Simulation summary

Ag<sub>2</sub>Na<sub>2</sub>Se<sub>4</sub>Th in C2/m, (001) surface, thickness t = 13.9 Å / SevenNet-0 (machine-learned potential) / γ<sub>surf</sub>: 0.15 J/m^2
Hf2RuSi2 in P4/mbm, (100) surface, 18.8 Å film / MACE-MPA-0 (machine-learned potential) / γ<sub>surf</sub>: 2.20 J/m^2
CuIrZr in Cmcm, (100) surface, thickness t = 6.3 Å / DFT-r2SCAN / γ<sub>surf</sub>: 2.12 J/m^2
Cd<sub>3</sub>Mg<sub>2</sub>Se<sub>2</sub>Te<sub>3</sub> in Imm2, (100) surface, thickness t = 8.9 Å / SCAN+rVV10 (remark: doubtful: it includes the strain energy of another functional's geometry) / γ<sub>surf</sub>: 0.40 J/m^2
AgPt<sub>2</sub>Sc<sub>4</sub> in R-3m, (10-11) surface, thickness t = 3.9 Å / SevenNet-0 (machine-learned potential) / γ<sub>surf</sub>: 1.07 J/m^2
AgGaO2 in Pna21, (010) surface, 10.6 Å film / PET-MAD-S 1.6 (machine-learned potential) / γ<sub>surf</sub>: 1.17 J/m^2
HfTi4N5 in I4/mmm, (110) surface, 6.4 Å film / MACE-MPA-0 (machine-learned potential) / γ<sub>surf</sub>: 1.35 J/m^2
ZnP2 in Pna21, (010) surface, 7.6 Å film / DFT-PBEsol / γ<sub>surf</sub>: 1.15 J/m^2